First-principles data

| Formula | Space group | System | Theory | Result |
|---|---|---|---|---|
| GePb2Se2Te | P3m1, trigonal | at the lattice parameters of Pb2SnSe2Te | HSE | average nearest-neighbour interatomic distance 2.954 Å; mean bond length between the Ge site and its 6 nearest neighbours 3.023 Å |
| As3AuO8 | C2/m, monoclinic | - | r²SCAN | average nearest-neighbour interatomic distance 1.724 Å; a 8.087 Å |
| AlIr2Ti | Fm-3m, cubic | at the lattice parameters of TiCo2Al | GGA-PBEsol | average nearest-neighbour interatomic distance 2.493 Å; mean bond length between the Ir site and its 8 nearest neighbours 2.493 Å |
| Ruddlesden-Popper Ba2O4Zr | I4/mmm, tetragonal | +2.25% shear deformation between [110] and [001] | HSE | average nearest-neighbour interatomic distance 2.249 Å; largest Ba–ligand distance in the first coordination shell 2.990 Å |
| LiPtGa | P63/mmc | on the lattice of ZrPtGa | r²SCAN | average nearest-neighbour interatomic distance 2.705 Å; mean bond length between the Li site and its 14 nearest neighbours 2.980 Å |
| CHfN3V3 | I4mm, tetragonal | at the lattice parameters of Ti3HfCN3 | r²SCAN | average nearest-neighbour interatomic distance 2.123 Å; mean bond length between the V site and its 6 nearest neighbours 2.167 Å |
| Hg5SeTe4 | I-4m2, tetragonal | at the lattice parameters of Cd5SeTe4 | r²SCAN | average nearest-neighbour interatomic distance 2.791 Å; mean bond length between the Hg site and its 4 nearest neighbours 2.804 Å |
| BaCl3Cs | P4/mbm, tetragonal | at the lattice parameters of CsSrCl3 | GGA-PBEsol | average nearest-neighbour interatomic distance 2.974 Å; mean bond length between the Ba site and its 6 nearest neighbours 2.892 Å |
| GeInSbTe3 | P3m1, trigonal | at the lattice parameters of InGeGaTe3 | r²SCAN | average nearest-neighbour interatomic distance 2.995 Å; mean bond length between the Sb site and its 6 nearest neighbours 3.053 Å |
| Au2CdMg3Pd6 | I4mm, tetragonal | at the lattice parameters of Pd6Au2Zn3Cd | r²SCAN | average nearest-neighbour interatomic distance 2.683 Å; mean bond length between the Mg site and its 12 nearest neighbours 2.768 Å |
| wurtzite OZn | P6_3mc, hexagonal | +1.5% shear deformation between [1-100] and [11-20] | HSE | average nearest-neighbour interatomic distance 1.977 Å; shortest bond length from Zn to its first coordination sphere 1.977 Å; largest Zn–ligand distance in the first coordination shell 1.987 Å |
| AgCdLaP2 | P3m1, trigonal | at the lattice parameters of LaAgCdAs2 | r²SCAN | average nearest-neighbour interatomic distance 2.764 Å; mean bond length between the P site and its 7 nearest neighbours 2.886 Å |
| MgGa2HfO6 | R3 | +2.4% uniaxial strain along [11-20], other dimensions held | r²SCAN | average nearest-neighbour interatomic distance 1.958 Å; shortest bond length from Hf to its first coordination sphere 2.035 Å; largest Hf–ligand distance in the first coordination shell 2.165 Å |
| Bi2SiO5 | Cmc21 | -1.5% biaxial strain in the (100) plane, other dimensions held | r²SCAN | average nearest-neighbour interatomic distance 1.893 Å; shortest bond length from Si to its first coordination sphere 1.605 Å; largest Si–ligand distance in the first coordination shell 1.656 Å |
| PtS6Sn2 | P-3m1, trigonal | at the lattice parameters of Sn2PtSe6 | r2SCAN+rVV10 | average nearest-neighbour interatomic distance 2.559 Å; mean bond length between the S site and its 3 nearest neighbours 2.559 Å |
| Cd5SSe5Zn | R3, rhombohedral | (0001) in-plane biaxial strain of +1%, no out-of-plane cell relaxation | HSE | average nearest-neighbour interatomic distance 2.551 Å; shortest bond length from Cd to its first coordination sphere 2.555 Å; largest Cd–ligand distance in the first coordination shell 2.687 Å |
| Ba2BiO6Sb | R-3, rhombohedral | at the lattice parameters of Sr2BiSbO6 | HSE | average nearest-neighbour interatomic distance 2.142 Å; mean bond length between the Ba site and its 6 nearest neighbours 2.795 Å |
| AlAuTe2 | I-42d, tetragonal | at the lattice parameters of AuGaTe2 | r²SCAN | average nearest-neighbour interatomic distance 2.670 Å; mean bond length between the Al site and its 4 nearest neighbours 2.646 Å |
| CrSi2 | Fddd, orthorhombic | (001) in-plane biaxial strain of +3%, no out-of-plane cell relaxation | HSE | average nearest-neighbour interatomic distance 2.461 Å; shortest bond length from Si to its first coordination sphere 2.461 Å; largest Si–ligand distance in the first coordination shell 2.606 Å |
| BaS3 | C2/m, monoclinic | at the lattice parameters of BaSe3 | r²SCAN | average nearest-neighbour interatomic distance 2.675 Å; mean first-shell distance at the S site 2.522 Å |
| CGe6Sn | P3m1, trigonal | [0001] axis strained by +2.25%, remaining dimensions unchanged | r²SCAN | average nearest-neighbour interatomic distance 2.342 Å; shortest bond length from C to its first coordination sphere 2.044 Å; largest C–ligand distance in the first coordination shell 2.044 Å |
| Ru2AlCu | R-3m | on the lattice of Ru2NiCu | r²SCAN | average nearest-neighbour interatomic distance 2.574 Å; mean bond length between the Al site and its 12 nearest neighbours 2.586 Å |
| Cl2HgSb2Se2 | C2/m, monoclinic | (001) in-plane biaxial strain of +2.4%, no out-of-plane cell relaxation | r²SCAN | average nearest-neighbour interatomic distance 2.802 Å; shortest bond length from Se to its first coordination sphere 2.633 Å; largest Se–ligand distance in the first coordination shell 2.812 Å |
| CuIn3Sb2Te2 | P-4m2, tetragonal | [100] axis strained by -3%, remaining dimensions unchanged | r²SCAN | average nearest-neighbour interatomic distance 2.710 Å; shortest bond length from Cu to its first coordination sphere 2.577 Å; largest Cu–ligand distance in the first coordination shell 2.598 Å |